| formula | case | method | remark | sum of the two in-plane components of the infrared intensity per cell [km/mol] |
|---|---|---|---|---|
| α-cristobalite SiO2(101) with 4.9 single silanols per nm² | band of the O-H stretch of weakly hydrogen-bonded OH bonded to Si (the higher in wavenumber of 2 such; 2 modes per cell) at the reacting site before the step O-H* + Hf(OEt)4 → O-Hf(OEt)3* + EtOH, 1.6 nm² cell | DFT (PBEsol) | not checked against measurements; rough, from few k-points | 790 |